Simulation summary

[DFT-LDA] Sc-substituted wurtzite Zn0.67Mg0.33O (cation-site fraction 4.17%) with compensating cation vacancies (cation-site fraction 2.08%), stress-free, Zn29Mg16Sc2O48 SQS supercell, one configuration, monodomain (remark: the same calculation in r2SCAN+rVV10 missed its lab check): piezoelectric modulus d31 = -9.5 pm/V, piezoelectric modulus d15 = -10.1 pm/V
[r²SCAN] Pca21-phase ZrO2 doped with 12.5% Y and 6.25% Ge (cation-site basis) and containing 3.12% compensating O vacancies (O-site basis), at zero stress, single quasirandom Zr26Y4Ge2O62 supercell without domain walls, tensor axes: 1 long axis, 3 along P (P = 0 in fluorite) (remark: not checked against measurements; the polar phase is strongly distorted): piezoelectric modulus d31 = 2.9 pm/V, piezoelectric modulus d32 = -2.6 pm/V, piezoelectric modulus d15 = 2.2 pm/V, piezoelectric modulus d24 = 16.5 pm/V
[r²SCAN] wurtzite GaN with B on 20.8% of the cation sites, stress-free, one quasi-random Ga38B10N48 cell, single domain (remark: the same calculation in r2SCAN+rVV10 missed its lab check): piezoelectric modulus d31 = -0.9 pm/V, piezoelectric modulus d15 = -1.9 pm/V
[DFT-LDA] polar orthorhombic (Pca21) Hf0.5Zr0.5O2 with In on 12.5% of the cation sites and compensating vacancies on 3.12% of the O sites, at zero stress, single quasirandom Hf14Zr14In4O62 supercell without domain walls, tensor axes: 1 long axis, 3 along P (P = 0 in fluorite) (remark: not checked against measurements; the polar phase is strongly distorted): piezoelectric modulus d31 = 3.8 pm/V, piezoelectric modulus d32 = -4.4 pm/V, piezoelectric modulus d15 = 8.4 pm/V, piezoelectric modulus d24 = 19.6 pm/V
[GGA-PBEsol] wz-GaN with a cation-site B concentration of 12.5%, stress-free, Ga42B6N48 SQS supercell, one configuration, monodomain (remark: the same calculation in r2SCAN+rVV10 missed its lab check): piezoelectric modulus d31 = -1.0 pm/V, piezoelectric modulus d15 = -2.1 pm/V
[DFT-LDA] Pca21-phase Hf0.5Zr0.5O2 doped with 6.25% Gd and 6.25% Sc (cation-site basis) and containing 3.12% compensating O vacancies (O-site basis), at zero stress, single quasirandom Hf14Zr14Gd2Sc2O62 supercell without domain walls, tensor axes: 1 long axis, 3 along P (P = 0 in fluorite) (remark: not checked against measurements; the polar phase is strongly distorted): piezoelectric modulus d31 = 8.5 pm/V, piezoelectric modulus d32 = -2.9 pm/V, piezoelectric modulus d15 = 8.7 pm/V, piezoelectric modulus d24 = 19.8 pm/V
[DFT-LDA] Pca21-phase HfO2 doped with 12.5% La and 6.25% Ti (cation-site basis) and containing 3.12% compensating O vacancies (O-site basis), at zero stress, single quasirandom Hf26La4Ti2O62 supercell without domain walls, tensor axes: 1 long axis, 3 along P (P = 0 in fluorite) (remark: not checked against measurements; the polar phase is strongly distorted; uncertain, as one strain is very soft): piezoelectric modulus d31 = 5.1 pm/V, piezoelectric modulus d32 = -5.6 pm/V, piezoelectric modulus d15 = 3.7 pm/V, piezoelectric modulus d24 = 8.6 pm/V
[r²SCAN] wurtzite GaN with Li on 12.5% of the cation sites and Nb on 12.5% of the cation sites, stress-free, one quasi-random Ga36Li6Nb6N48 cell, single domain (remark: the same calculation in r2SCAN+rVV10 missed its lab check; the gap is narrow, which makes responses unsure): piezoelectric modulus d31 = -1.1 pm/V, piezoelectric modulus d15 = -2.1 pm/V
[GGA-PBEsol] Ti-doped polar orthorhombic HfO2 (Pca2₁) with Ti on 12.5% of cation sites, at zero stress, single quasirandom Hf28Ti4O64 supercell without domain walls, tensor axes: 1 long axis, 3 along P (P = 0 in fluorite) (remark: not checked against measurements): piezoelectric modulus d31 = -7.6 pm/V, piezoelectric modulus d32 = -2.1 pm/V, piezoelectric modulus d15 = -6.6 pm/V, piezoelectric modulus d24 = 8.6 pm/V
[r²SCAN] N-doped Pca2₁ Hf0.5Zr0.5O2 with N substituting on 6.25% of the anion sublattice and compensating O vacancies on 3.12% of O sites, at zero stress, single quasirandom Hf16Zr16O58N4 supercell without domain walls, tensor axes: 1 long axis, 3 along P (P = 0 in fluorite) (remark: not checked against measurements): piezoelectric modulus d31 = -1.0 pm/V, piezoelectric modulus d32 = -2.4 pm/V, piezoelectric modulus d15 = -1.1 pm/V, piezoelectric modulus d24 = 12.2 pm/V
[r²SCAN] polar orthorhombic (Pca21) Hf0.5Zr0.5O2 with Te on 12.5% of the cation sites, stress-free, one quasi-random Hf14Zr14Te4O64 cell, single domain, axis 1 the long one and 3 along the polarization as counted from fluorite (remark: not checked against measurements): piezoelectric modulus d31 = -4.5 pm/V, piezoelectric modulus d32 = -1.1 pm/V, piezoelectric modulus d15 = -5.7 pm/V, piezoelectric modulus d24 = 7.8 pm/V
[GGA-PBEsol] polar orthorhombic (Pca21) HfO2 with Ga on 12.5% of the cation sites and Nb on 12.5% of the cation sites, stress-free, one quasi-random Hf24Ga4Nb4O64 cell, single domain, axis 1 the long one and 3 along the polarization as counted from fluorite (remark: not checked against measurements; uncertain, as one strain is very soft): piezoelectric modulus d31 = -11.7 pm/V, piezoelectric modulus d32 = -2.2 pm/V, piezoelectric modulus d15 = -9.4 pm/V, piezoelectric modulus d24 = 11.6 pm/V